At the PET-OMat-S (machine-learned potential) level, FeCr3 [Cmcm, No. 63] shows a V/N of 11.4 Å3/atom.